DFT results

Cu in Fm-3m, Ga impurity on the (100) surface, Ga adatom at the step of unreconstructed vicinal (9 -1 1), 11.4 Å wide terraces, one Ga every 7.6 Å along the [011] step direction by PBEsol => height above the unrelaxed step edge -0.08 Å, offset from the unrelaxed step edge towards the lower terrace 2.47 Å, shortest Ga-Cu distance 2.46 Å
Al in Fm-3m, atomic H adsorbate on the (111)-oriented surface, unreconstructed, B step (close-packed, triangular microfacet), vicinal (332), terrace width 13.1 Å, 1 H per 8.5 Å of step, H in a step fcc hollow bonded to 1 terrace and 2 step-edge Al by PBEsol => height above the unrelaxed step edge 0.93 Å, offset from the unrelaxed step edge towards the lower terrace -0.92 Å, shortest H-Al distance 1.91 Å
Mo in Im-3m, Pb impurity on the (110) surface, unreconstructed vicinal (5 4 -1) surface, steps along [1-11], terrace width 11.5 Å, one Pb per 8.1 Å of step length, Pb substituting for a step-edge Mo atom by PBEsol => height above the unrelaxed step edge 0.40 Å, offset from the unrelaxed step edge towards the lower terrace 0.20 Å, shortest Pb-Mo distance 2.82 Å
Ru in P63/mmc, atomic P adsorbate on the (0001)-oriented surface, close-packed type A step with a fourfold microfacet, unreconstructed (01-19) vicinal slab, step types alternating between A and B, terraces of mean width 10.5 Å, 8.1 Å of step length per P atom, step-bound P in the fcc position forming bonds to Ru atoms, 1 in the step edge and 2 in the terrace by PBEsol => height above the unrelaxed step edge 1.71 Å, offset from the unrelaxed step edge towards the lower terrace -1.54 Å, shortest P-Ru distance 2.31 Å